| compound | symmetry | system | theory | remark | result | experimental value |
|---|---|---|---|---|---|---|
| Sc4BiTe2Se | P2/m | neutral B interstitial, 32-atom cell, from the pure elements | SCAN+rVV10 | doubtful: it includes the strain energy of another functional's geometry | formation energy 2.23 eV | - |
| GeS | P21/m | Pb substituting for Ge, 12.5% Pb | TASK | - | calculated widest gap near the Fermi level 1.088 eV; calculated gap between filled and empty levels 1.088 eV | undoped GeS (Pnma): band gap 1.65 eV |
| CoNiSi$_{2}$(0 1 0) surface | #26 | 5.8 Å film | r²SCAN | - | surface energy 3.25 J/m2 | - |
| HfNbTi3C5 | R3m | - | r²SCAN+SOC | - | density of states within about 0.4 eV of the Fermi level 0.207 states/eV per atom | - |
| SrCa$_{2}$Pt$_{9}$ | #166 | sodium atom occupying a strontium lattice site, 1 in 4 | GGA-PBEsol | - | density of states within about 0.4 eV of the Fermi level 0.570 states/eV per atom | - |
| A15 V$_{3}$Pt | #223 | - | r²SCAN | - | density of states within about 0.4 eV of the Fermi level 1.151 states/eV per atom; shear modulus (Hill average) 109.7 GPa; Young's modulus (Hill average) 284.9 GPa; elastic constant C11 433.3 GPa; elastic constant C12 137.5 GPa; elastic constant C44 89.61 GPa | - |
| YMoN3 | P21/m | - | PET-OMat-S (machine-learned potential) | - | lowest optical phonon at the zone centre (negative if imaginary) 77.37 cm⁻¹ | - |
| ordered HfAs$_{0.5}$P$_{0.5}$(11$\bar{2}$0) surface | #160 | 7.3 Å film | r²SCAN+SOC | - | work function 4.04 eV | - |
| CrPt$_{9}$Cu$_{2}$ | #123 | neutral platinum-site vacancy (site 3 of 4), 48-atom cell | GGA-PBEsol | - | mean outward shift of the defect site's first shell of neighbours -0.047 Å; largest shift of a host atom 0.052 Å | - |
| Ta$_{4}$CoSi(1 0 0) surface | #97 | 9.2 Å film | PBEsol+DMFT | - | largest lasting moment of a d shell in the paramagnet 0.152 μB; largest instantaneous moment of a d shell 1.462 μB; mass enhancement of the quasiparticles 1.071 | - |
| ZnPo (zinc polonide) | #216 | (1 1 0) face, 6.7 Å film | HSE | - | calculated smallest direct gap 1.699 eV | - |
| SrCa$_{2}$Cu$_{3}$O$_{6}$ | #12 | - | SevenNet-0 (machine-learned potential) | - | volume 12.6 Å³/atom | - |